First-principles data

According to DFT-r2SCAN, CrV₂B₆ [P6/mmm] (remark: metallic, and in good metals electrons carry most of the heat) has a B/G of 1.15, a longitudinal speed of sound of 10.6 km/s, a sound velocity vT (shear mode) of 6.76 km/s, an average acoustic velocity of 7.43 km/s, a Debye temperature of 1117 K and a minimal lattice thermal conductivity (k_min) of 3.4 W m⁻¹ K⁻¹.
At the DFT-r2SCAN level, antiperovskite Co₃MgC shows a Co 3d electron count per atom (filled states) of 7.8, a mean energy of the filled cobalt 3d states measured from the Fermi level of -2.14 eV, a C 2p electron count per atom (filled states) of 3.6 and a mean energy of the filled carbon 2p states measured from the Fermi level of -5.76 eV.
According to DFT-r2SCAN, CuCoZrHf [F4̄3m] has a magnetization M of 0.1 μB per atom.
According to DFT-r2SCAN, Ir₂SrBaN₂ [P4̄m2] has a principal component of the electric field gradient at the barium site of -15.8 ×10²¹ V/m², an asymmetry parameter of the electric field gradient at Ba of 0.00, an abs(CQ) for Ba of 90.0 MHz, a highest ν_NQR(Ba) of 45.0 MHz, a principal component of the electric field gradient at the strontium site of -4.26 ×10²¹ V/m² and an asymmetry parameter of the electric field gradient at Sr of 0.00.
At the DFT-r2SCAN level, InCuScY [F4̄3m] shows a lightness (L*) of 71, an a* value of 6, a CIELAB b* of 2 and a CIELAB chroma C* of 6.
According to r2SCAN+U shifted to the HSE06 gap, MnPO4 [P-1] has a RI (long-wavelength limit) of 1.81, an optical dielectric constant of 3.28, a real part of the complex refractive index at 589 nm of 1.87, a double refraction at long wavelengths of 0.255, a birefringence (λ = 589 nm) of 0.305 and a V-number of 16. When MnPO4 (purpurite, Pnma) is measured, the refractive index is 1.92 (single crystal, at 589 nm, greatest principal value) and the size of the birefringence is 0.07 (at 589 nm).
At the DFT-r2SCAN level, AlGa₂Ir₂NiTi₃ [Amm2] shows a distance between the nearest nickel and aluminum atoms of 2.41 Å, a distance between the nearest nickel and gallium atoms of 2.43 Å, a distance between the nearest iridium and aluminum atoms of 2.61 Å and a distance between the nearest titanium and iridium atoms of 2.65 Å.
According to DFT-r2SCAN, MgNb5Ru6 [Immm] has an enthalpy of formation of -0.3 eV per atom.